Simulation summary

bare TiN(100), surface Ti atom (bonded to 5 N, and to Cl of the adsorbate; level with the adsorbate-free surface's top heavy atom; one of 5 alike) beside the adsorbed product of the step WCl5 → WCl4* + Cl*, coverage 0.86 per nm²; r²SCAN ΔSCF on r²SCAN+rVV10 geometries (remark: its lab check passed, but had no case like this; may be in another magnetic state; its calibration, in a metal, may not carry over; the product may have lower forms); E_B(Ti 2p3/2) (E_F = 0, calibrated to one experimental line): 454.85 eV